First-principles data

[r2SCAN meta-GGA] Y₁₁Ir₅O₂₈ (P1): average Bader volume of Y = 12.3 Å3, average Bader volume of Ir = 12.2 Å3, average Bader volume of O = 13.0 Å3
[r2SCAN meta-GGA] Ca2MgGeN (P4/mmm): enthalpy of formation = -0.78 eV atom⁻¹
[r²SCAN+rVV10] CsLiGd2S4 (Cmcm), 155Gd Mössbauer spectrum: gadolinium isomer shift δ_IS (rel. to source in SmPd₃ matrix) = 0.52 mm/s, Gd quadrupole coupling constant = 1.75 mm/s, electric field gradient V_zz at Gd = 3.99 ×10²¹ V/m², η_Q(Gd) = 0.64
[r²SCAN+rVV10] ditellurium iodide (Pnma): average Bader volume of Te = 34.0 Å3, average Bader volume of I = 43.2 Å3